Calculated properties

FeMnSi₈ (No. 65) by GGA-PBEsol -> formation energy from the elements -0.2 eV/atom
AlInN₄Sc₂ (No. 12) by GGA-PBEsol -> formation energy from the elements -1.3 eV/atom
BaTe₂Y (No. 123) by optB86b-vdW (remark: doubtful: it includes the strain energy of another functional's geometry) -> formation energy from the elements -1.4 eV/atom
Cu₂Hg₂S₅Sc₂Te (No. 1) by r2SCAN+SOC -> formation energy from the elements -0.9 eV/atom
LaYIr4 (F-43m) by GGA-PBEsol -> formation energy from the elements -0.7 eV/atom
GeSi₃TiZr (No. 5) by r2SCAN+D3(BJ) -> formation energy from the elements -0.5 eV/atom
Cd5S3Se2 (R3m) by PET-MAD-S 1.6 (machine-learned potential) -> formation energy from the elements -0.8 eV/atom
CsN₂P (No. 227) by GGA-PBEsol -> formation energy from the elements -0.5 eV/atom
MgLuAu2Zn2 (P-3m1) by r²SCAN -> formation energy from the elements -0.6 eV/atom
NbSSe₃Sn (No. 156) by GGA-PBEsol (remark: doubtful: it includes the strain energy of another functional's geometry) -> formation energy from the elements -0.4 eV/atom
GaHf₃Zn₂ (No. 164) by LDA -> formation energy from the elements -0.3 eV/atom
ScZn₃ (No. 221) by r²SCAN -> formation energy from the elements -0.3 eV/atom
Ru₃Si (No. 123) by r²SCAN -> formation energy from the elements -0.3 eV/atom
Ti5Sn (Cmmm) by r2SCAN+D3(BJ) -> formation energy from the elements -0.2 eV/atom
Co₃PdSi₄ (No. 146) by vdW-DF (remark: doubtful: it includes the strain energy of another functional's geometry) -> formation energy from the elements -0.2 eV/atom
Li5H4F (C2/m) by HSE06 (remark: doubtful: it includes the strain energy of another functional's geometry) -> formation energy from the elements -1.0 eV/atom
CGaRe₂ (No. 194) by GGA-PBEsol -> formation energy from the elements 0.3 eV/atom
Cd₂Sb₄SiSn (No. 82) by LDA (remark: doubtful: it includes the strain energy of another functional's geometry) -> formation energy from the elements 0.1 eV/atom
AuNb₂Ti₃ (No. 123) by PET-MAD-S 1.6 (machine-learned potential) -> formation energy from the elements -0.2 eV/atom
Ag₂BGaSSe₃ (No. 1) by PET-OMAD-S (machine-learned potential) -> formation energy from the elements -0.3 eV/atom
Bi₂K₂MgSr (No. 115) by AM05 -> formation energy from the elements -0.5 eV/atom
MgO₆TeTi (No. 149) by SevenNet-0 (machine-learned potential) -> formation energy from the elements -2.1 eV/atom
perovskite MgGeO3 (Pnma) by PBEsol+D3(BJ) -> formation energy from the elements -2.3 eV/atom; vs experiment: MgGeO3 (phase not stated): formation enthalpy = -1208.3 kJ/mol (298 K)
Sc₃Si₂ (No. 127) by BEEF-vdW -> formation energy from the elements -0.7 eV/atom
LaNiSr₂ (No. 99) by r²SCAN -> formation energy from the elements 0.0 eV/atom
LaHBrI (R3m) by r2SCAN+D3(BJ) -> formation energy from the elements -1.8 eV/atom
HfMo4Se9Te (P3m1) by LDA -> formation energy from the elements -0.5 eV/atom
C₂HfSi (No. 31) by GGA-PBEsol -> formation energy from the elements -0.2 eV/atom
Br₂ITl (No. 194) by HSE06 -> formation energy from the elements -0.6 eV/atom
Au2AgGa (P4/mmm) by r2SCAN+rVV10 (remark: doubtful: it includes the strain energy of another functional's geometry) -> formation energy from the elements -0.1 eV/atom
NbRu₅ (No. 65) by MACE-MPA-0 (machine-learned potential) -> formation energy from the elements 0.0 eV/atom
AgK₂O₄Sb (No. 82) by PBEsol+D3 -> formation energy from the elements -1.3 eV/atom